First-principles data

Cr8 Fe3 Mg1 O16 in P-4m2, No. 115
functional: Boltzmann equation in r2SCAN+U
off-diagonal share of the phonon thermal conductivity at 300 K in an r2SCAN+U BTE calculation: 3.00 %
mean relative phonon linewidth at 300 K (BTE, r2SCAN+U): 0.80 %

Li3As in P63/mmc
functional: Boltzmann equation in r2SCAN+U+rVV10
off-diagonal share of the phonon thermal conductivity at 300 K in an r2SCAN+U BTE calculation: 10.14 %
r2SCAN+U BTE phonon thermal conductivity κph in the direction of poorest heat conduction at 300 K: 3.38 W/m·K
ratio of maximum to minimum directional lattice thermal conductivity at 300 K from the Boltzmann transport equation with r2SCAN+U: 1.04
mean relative phonon linewidth at 300 K (BTE, r2SCAN+U): 6.21 %
r2SCAN+U+rVV10 mean lattice thermal conductivity κl at 300 K: 3.48 W/m·K

Ba3Mn2O8 in R-3m
functional: Boltzmann equation in r2SCAN+U
off-diagonal share of the phonon thermal conductivity at 300 K in an r2SCAN+U BTE calculation: 32.00 %
r2SCAN+U average phonon linewidth-to-frequency ratio at 300 K: 7.2 %

Cl6 Sr2 V1 in P21/c, No. 14
functional: Boltzmann equation in r2SCAN+U
off-diagonal share of the phonon thermal conductivity at 300 K in an r2SCAN+U BTE calculation: 21.34 %
mean relative phonon linewidth at 300 K (BTE, r2SCAN+U): 4.03 %

Mg2 O8 Sn3 in P63mc, No. 186
functional: Boltzmann equation in r2SCAN+U
off-diagonal share of the phonon thermal conductivity at 300 K in an r2SCAN+U BTE calculation: 3.18 %
ratio of maximum to minimum directional lattice thermal conductivity at 300 K from the Boltzmann transport equation with r2SCAN+U: 1.95
r2SCAN+U BTE phonon thermal conductivity κph in the direction of poorest heat conduction at 300 K: 7.28 W/m·K
mean relative phonon linewidth at 300 K (BTE, r2SCAN+U): 1.27 %
r2SCAN+U direction-averaged lattice thermal conductivity κL at 300 K: 11.9 W/m·K

Cl6 Hf1 V1 in P-31c, No. 163
functional: Boltzmann equation in r2SCAN+U+rVV10
off-diagonal share of the phonon thermal conductivity at 300 K in an r2SCAN+U BTE calculation: 5.00 %
average phonon linewidth-to-frequency ratio at 300 K from r2SCAN+U+vdW: 1.6 %

O8 Si2 V3 in Pc, No. 7
functional: Boltzmann equation in r2SCAN+U
off-diagonal share of the phonon thermal conductivity at 300 K in an r2SCAN+U BTE calculation: 3.00 %
mean relative phonon linewidth at 300 K (BTE, r2SCAN+U): 1.00 %

β′-MoO3
functional: Boltzmann equation in r2SCAN+U
off-diagonal share of the phonon thermal conductivity at 300 K in an r2SCAN+U BTE calculation: 16.85 %
ratio of maximum to minimum directional lattice thermal conductivity at 300 K from the Boltzmann transport equation with r2SCAN+U: 2.41
r2SCAN+U BTE phonon thermal conductivity κph in the direction of poorest heat conduction at 300 K: 3.12 W/m·K
mean relative phonon linewidth at 300 K (BTE, r2SCAN+U): 2.35 %
r2SCAN+U direction-averaged lattice thermal conductivity κL at 300 K: 4.70 W/m·K

MgCo2Tc2O8 in Imm2
functional: Boltzmann equation in r2SCAN+U
off-diagonal share of the phonon thermal conductivity at 300 K in an r2SCAN+U BTE calculation: 0.63 %
mean relative phonon linewidth at 300 K (BTE, r2SCAN+U): 0.61 %

Cu3 O18 Se6 Tl2 in P-1, No. 2
functional: Boltzmann equation in r2SCAN+U
off-diagonal share of the phonon thermal conductivity at 300 K in an r2SCAN+U BTE calculation: 21.90 %
mean relative phonon linewidth at 300 K (BTE, r2SCAN+U): 3.39 %

delafossite CuGaO2 in R-3m, No. 166
functional: Boltzmann equation in r2SCAN+U
off-diagonal share of the phonon thermal conductivity at 300 K in an r2SCAN+U BTE calculation: 1.00 %
ratio of maximum to minimum directional lattice thermal conductivity at 300 K from the Boltzmann transport equation with r2SCAN+U: 1.70
r2SCAN+U BTE phonon thermal conductivity κph in the direction of poorest heat conduction at 300 K: 23.45 W/m·K
mean relative phonon linewidth at 300 K (BTE, r2SCAN+U): 1.90 %
r2SCAN+U direction-averaged lattice thermal conductivity κL at 300 K: 28.96 W/m·K

O13 P2 V4 in P1, No. 1
functional: Boltzmann equation in r2SCAN+U
off-diagonal share of the phonon thermal conductivity at 300 K in an r2SCAN+U BTE calculation: 4.81 %
r2SCAN+U average phonon linewidth-to-frequency ratio at 300 K: 1.1 %

Co1 Cu2 O5 Si1 in C2/m, No. 12
functional: Boltzmann equation in r2SCAN+U
off-diagonal share of the phonon thermal conductivity at 300 K in an r2SCAN+U BTE calculation: 9.69 %
r2SCAN+U average phonon linewidth-to-frequency ratio at 300 K: 3.4 %

Cu2 O2 Pb1 in C2/c, No. 15
functional: Boltzmann equation in r2SCAN+U
off-diagonal share of the phonon thermal conductivity at 300 K in an r2SCAN+U BTE calculation: 6.18 %
ratio of maximum to minimum directional lattice thermal conductivity at 300 K from the Boltzmann transport equation with r2SCAN+U: 1.34
r2SCAN+U BTE phonon thermal conductivity κph in the direction of poorest heat conduction at 300 K: 2.39 W/m·K
mean relative phonon linewidth at 300 K (BTE, r2SCAN+U): 2.38 %
orientation-averaged phonon thermal conductivity at T = 300 K from r²SCAN+U Boltzmann transport calculations: 2.67 W/m·K

Ni1 O5 Ti2 in Cmcm, No. 63
functional: Boltzmann equation in r2SCAN+U
off-diagonal share of the phonon thermal conductivity at 300 K in an r2SCAN+U BTE calculation: 7.56 %
mean relative phonon linewidth at 300 K (BTE, r2SCAN+U): 3.04 %

K1 Mn1 Na1 O2 in Cccm, No. 66
functional: Boltzmann equation in r2SCAN+U
off-diagonal share of the phonon thermal conductivity at 300 K in an r2SCAN+U BTE calculation: 29.61 %
mean relative phonon linewidth at 300 K (BTE, r2SCAN+U): 5.18 %

O'3-NaNiO2 in C2/m
functional: Boltzmann equation in r2SCAN+U
off-diagonal share of the phonon thermal conductivity at 300 K in an r2SCAN+U BTE calculation: 1.23 %
r2SCAN+U average phonon linewidth-to-frequency ratio at 300 K: 1.6 %

Cu1 Fe1 O6 Pr2 in P21/c, No. 14
functional: Boltzmann equation in r2SCAN+U
off-diagonal share of the phonon thermal conductivity at 300 K in an r2SCAN+U BTE calculation: 9.86 %
r2SCAN+U average phonon linewidth-to-frequency ratio at 300 K: 2.5 %

Ba2 Co1 O9 S3 in P-1, No. 2
functional: Boltzmann equation in r2SCAN+U
off-diagonal share of the phonon thermal conductivity at 300 K in an r2SCAN+U BTE calculation: 26.07 %
r2SCAN+U average phonon linewidth-to-frequency ratio at 300 K: 4.5 %

Co1 O2 in C2/m, No. 12
functional: Boltzmann equation in r2SCAN+U
off-diagonal share of the phonon thermal conductivity at 300 K in an r2SCAN+U BTE calculation: 0.35 %
r2SCAN+U average phonon linewidth-to-frequency ratio at 300 K: 0.4 %

Cu2 O2 Sr1 in I41/amd, No. 141
functional: Boltzmann equation in r2SCAN+U
off-diagonal share of the phonon thermal conductivity at 300 K in an r2SCAN+U BTE calculation: 12.12 %
ratio of maximum to minimum directional lattice thermal conductivity at 300 K from the Boltzmann transport equation with r2SCAN+U: 1.09
r2SCAN+U BTE phonon thermal conductivity κph in the direction of poorest heat conduction at 300 K: 2.59 W/m·K
mean relative phonon linewidth at 300 K (BTE, r2SCAN+U): 4.85 %
r2SCAN+U direction-averaged lattice thermal conductivity κL at 300 K: 2.67 W/m·K

Mn3 Ni2 O8 in C2/m, No. 12
functional: Boltzmann equation in r2SCAN+U
off-diagonal share of the phonon thermal conductivity at 300 K in an r2SCAN+U BTE calculation: 1.06 %
mean relative phonon linewidth at 300 K (BTE, r2SCAN+U): 0.80 %

FeB2O4 in P-1
functional: Boltzmann equation in r2SCAN+U
off-diagonal share of the phonon thermal conductivity at 300 K in an r2SCAN+U BTE calculation: 3.00 %
r2SCAN+U average phonon linewidth-to-frequency ratio at 300 K: 1.1 %

GdFeO3 perovskite
functional: Boltzmann equation in r2SCAN+U
off-diagonal share of the phonon thermal conductivity at 300 K in an r2SCAN+U BTE calculation: 8.11 %
r2SCAN+U average phonon linewidth-to-frequency ratio at 300 K: 2.4 %

O4 V1 Zn2 in Imma, No. 74
functional: Boltzmann equation in r2SCAN+U
off-diagonal share of the phonon thermal conductivity at 300 K in an r2SCAN+U BTE calculation: 9.58 %
mean relative phonon linewidth at 300 K (BTE, r2SCAN+U): 3.62 %

Ag1 Fe1 O7 V2 in P-1, No. 2
functional: Boltzmann equation in r2SCAN+U
off-diagonal share of the phonon thermal conductivity at 300 K in an r2SCAN+U BTE calculation: 36.52 %
mean relative phonon linewidth at 300 K (BTE, r2SCAN+U): 4.44 %

Gd2Mo3O12 in C2/c
functional: Boltzmann equation in r2SCAN+U
off-diagonal share of the phonon thermal conductivity at 300 K in an r2SCAN+U BTE calculation: 39.71 %
mean relative phonon linewidth at 300 K (BTE, r2SCAN+U): 4.51 %

Cu2 Mo1 O5 in C2/m, No. 12
functional: Boltzmann equation in r2SCAN+U
off-diagonal share of the phonon thermal conductivity at 300 K in an r2SCAN+U BTE calculation: 23.09 %
mean relative phonon linewidth at 300 K (BTE, r2SCAN+U): 5.11 %

Cu2 Nd4 O7 in C2/m, No. 12
functional: Boltzmann equation in r2SCAN+U
off-diagonal share of the phonon thermal conductivity at 300 K in an r2SCAN+U BTE calculation: 18.38 %
ratio of maximum to minimum directional lattice thermal conductivity at 300 K from the Boltzmann transport equation with r2SCAN+U: 2.33
r2SCAN+U BTE phonon thermal conductivity κph in the direction of poorest heat conduction at 300 K: 1.42 W/m·K
mean relative phonon linewidth at 300 K (BTE, r2SCAN+U): 6.24 %
r2SCAN+U direction-averaged lattice thermal conductivity κL at 300 K: 2.54 W/m·K

MnAl2O4 spinel
functional: Boltzmann equation in r2SCAN+U
off-diagonal share of the phonon thermal conductivity at 300 K in an r2SCAN+U BTE calculation: 3.66 %
mean relative phonon linewidth at 300 K (BTE, r2SCAN+U): 1.09 %

Cu2 O16 Sb4 Zn3 in P1, No. 1
functional: Boltzmann equation in r2SCAN+U
off-diagonal share of the phonon thermal conductivity at 300 K in an r2SCAN+U BTE calculation: 40.63 %
ratio of maximum to minimum directional lattice thermal conductivity at 300 K from the Boltzmann transport equation with r2SCAN+U: 2.09
r2SCAN+U BTE phonon thermal conductivity κph in the direction of poorest heat conduction at 300 K: 0.84 W/m·K
mean relative phonon linewidth at 300 K (BTE, r2SCAN+U): 5.21 %
orientation-averaged phonon thermal conductivity at T = 300 K from r²SCAN+U Boltzmann transport calculations: 1.36 W/m·K

Mg1 Mo2 O4 in Fd-3m, No. 227
functional: Boltzmann equation in r2SCAN+U
off-diagonal share of the phonon thermal conductivity at 300 K in an r2SCAN+U BTE calculation: 1.63 %
mean relative phonon linewidth at 300 K (BTE, r2SCAN+U): 0.50 %